Computed values

Q: What does DFT (PBE) give for a two-dimensional (2D) nanosheet of NbWTe₄ (biaxial strain ε_∥ = +4%)?
A: The theoretical energy band gap is 0.0 eV.

Task: estimate the HSE06@PBE result for Rb2Zr2O5 (P4/mmm).
Answer: theoretical energy band gap 3.6 eV

Task: estimate the PBE+D3 result for anti-K2NiF4-type Ca₄Sb₂O ((001) biaxial strain, ε = +1.6%).
Answer: theoretical energy band gap 0.8 eV

Task: estimate the HSEsol result for ScY₂LaO₆ (P3m1).
Answer: theoretical energy band gap 5.1 eV

Q: What does SCAN give for Y2GaAlN4 (P3m1) (at 3 GPa)?
A: The theoretical energy band gap is 1.5 eV.

Q: What does WC give for Al₂CuNiRu (I4mm)?
A: The theoretical energy band gap is 0.0 eV.

Experimentally, Ba0.5Sr0.5TiO3 (alloy, Pm-3m) has an optical gap of 3.2 eV (film, spin-coated at 8000 rpm on Si(100), annealed 850 C, reflectance Tauc plot).
Task: estimate the revPBE result for Ti₂SrBaO₆ (P4/mmm).
Answer: theoretical energy band gap 1.8 eV

Q: What does PBE0 give for TlInTe5 (C2)?
A: The theoretical energy band gap is 1.2 eV.